DFT results

PBEsol predicts that the band of the bend of OH bonded to In and Si (one mode per cell) at the reacting site after the step In-O-H* + HfCl4 → In-O-HfCl3* + HCl (earlier: InMe3 binds at O-H and loses Me as CH4, then H2O replaces the grafted group's Me with OH, releasing CH4 (twice)) on hydroxylated α-cristobalite SiO2(101) (single silanols, 4.9 OH/nm²) (1.6 nm² cell) (remark: not checked against measurements; another conformer than in r2SCAN+rVV10; the product may have lower forms; rough, from few k-points) has an absolute IR intensity A per cell (E ∥ surface, both directions summed) of 81 km/mol.